crystal, space group, system, theory, remark, result
YHfB4, #164, "Zr atom occupying a Hf lattice site, 1 in 9", r²SCAN, -, DOS near EF (about ±0.4 eV) 0.215 states/eV per atom
PdPt3Si4, Pm, -, LDA, -, DOS near EF (about ±0.4 eV) 0.261 states/eV per atom
Ca3PtZn8, #166, "Ag atom occupying a Zn lattice site (6-fold site), 1 in 32", HISS, -, DOS near EF (about ±0.4 eV) 0.348 states/eV per atom
TaSi2 (tantalum disilicide), #151, "vanadium atom occupying a Ta lattice site, 1 in 9", r²SCAN, -, DOS near EF (about ±0.4 eV) 0.297 states/eV per atom
Ti8Al3, C2/m, "Ga substituting for Al (next to 12 Ti), 1 in 9", HSE06, -, DOS near EF (about ±0.4 eV) 0.637 states/eV per atom
Ti3Pt4Si4, #12, -, HSE06, -, DOS near EF (about ±0.4 eV) 0.255 states/eV per atom
ScFeAl2, #123, "neutral Sc-on-Al antisite, 32-atom cell", HSE06, -, DOS near EF (about ±0.4 eV) 0.356 states/eV per atom; spin polarisation of the electronic states near the Fermi level 15.28 %; total spin moment ms of the cell 20.87 μ_B; largest atomic spin magnetic moment 2.470 μ_B
Heusler NbNi2Ga, #225, "Ta atom occupying a Nb lattice site, 1 in 8", PBEsol, -, DOS near EF (about ±0.4 eV) 0.650 states/eV per atom
BiSbTe3, #12, -, HSE06, -, DOS near EF (about ±0.4 eV) 0.154 states/eV per atom
Pt3In7, Im-3m, -, LDA, -, DOS near EF (about ±0.4 eV) 0.249 states/eV per atom
TiW2NbSe8, #187, "In atom occupying a W lattice site, 25% In", LDA, -, DOS near EF (about ±0.4 eV) 0.426 states/eV per atom
Sc3P2Bi, #194, "neutral Sc monovacancy (3-fold site), 36-atom cell", LDA, -, DOS near EF (about ±0.4 eV) 0.353 states/eV per atom
V3Rh5, Amm2, "neutral Rh vacancy (site 1 of 3), 32-atom cell", HSE06, -, DOS near EF (about ±0.4 eV) 0.499 states/eV per atom; spin polarisation of the electronic states near the Fermi level 13.51 %; total spin moment ms of the cell 16.12 μ_B; largest atomic spin magnetic moment 1.989 μ_B
W2Rh9Ga, #123, "In atom occupying a Ga lattice site, 1 in 4", PBEsol, -, DOS near EF (about ±0.4 eV) 0.698 states/eV per atom
AlB2-type tantalum diboride, #191, "Y atom occupying a Ta lattice site, 6.25% Y", HISS, -, DOS near EF (about ±0.4 eV) 0.256 states/eV per atom
Sn5Si2Ge7, R3m, "neutral Ge vacancy (site 2 of 7), 42-atom cell", r²SCAN+SOC, doubtful: a label or description may not fit the structure that was computed, DOS near EF (about ±0.4 eV) 0.184 states/eV per atom
IrPt2Zn, #65, -, PBEsol, -, DOS near EF (about ±0.4 eV) 0.711 states/eV per atom
Hf4TaSe10, C2/m, "neutral H interstitial, 30-atom cell", HISS, -, DOS near EF (about ±0.4 eV) 0.148 states/eV per atom
TaWMo5, #107, "neutral Mo monovacancy (site 5 of 5), 35-atom cell", HSE06, -, DOS near EF (about ±0.4 eV) 0.434 states/eV per atom
SrCa2YPd, P4/mmm, "neutral Ca vacancy (site 2 of 2), 30-atom cell", r²SCAN, -, DOS near EF (about ±0.4 eV) 0.897 states/eV per atom
RuPt4Cu2Al, #123, "neutral Cu monovacancy (next to 8 Pt and 4 Ru), 32-atom cell", optB88-vdW, -, DOS near EF (about ±0.4 eV) 0.942 states/eV per atom
YCu3Ga2, #65, "neutral Ga monovacancy, 36-atom cell", LDA, -, DOS near EF (about ±0.4 eV) 0.407 states/eV per atom
Mg2ZrPt3, #123, -, mBEEF, -, DOS near EF (about ±0.4 eV) 0.475 states/eV per atom
Rh5Co7, #156, -, optB88-vdW, -, DOS near EF (about ±0.4 eV) 1.295 states/eV per atom; spin polarisation of the electronic states near the Fermi level -6.95 %; largest atomic spin magnetic moment 1.712 μ_B
Sc2Ti2Sn2O, I4/mmm, "neutral N interstitial, 35-atom cell", BEEF-vdW, -, DOS near EF (about ±0.4 eV) 0.784 states/eV per atom
Ti4MoWSe2Te10, Cm, -, r²SCAN, -, DOS near EF (about ±0.4 eV) 0.695 states/eV per atom
Ag3BiTe4, #12, -, HISS, -, DOS near EF (about ±0.4 eV) 0.330 states/eV per atom
Zr2InN, #194, "Bi atom occupying an In lattice site, 1 in 8", r²SCAN+SOC, -, DOS near EF (about ±0.4 eV) 0.406 states/eV per atom
CuAgHfP2, #8, -, PBEsol, -, DOS near EF (about ±0.4 eV) 0.145 states/eV per atom; alloy formation enthalpy from the P-3m1 parent compounds Cu2HfP2 and Ag2HfP2 36.65 meV/atom
ZrTiSb2, #4, "neutral Zr monovacancy, 32-atom cell", HSE06, -, DOS near EF (about ±0.4 eV) 0.458 states/eV per atom
Ir14PtAl3, #6, far pair, PBEsol, -, DOS near EF (about ±0.4 eV) 0.855 states/eV per atom; pair interaction energy (negative = attractive) 0.166 eV
BiRu3O6, #146, -, HISS, -, DOS near EF (about ±0.4 eV) 0.360 states/eV per atom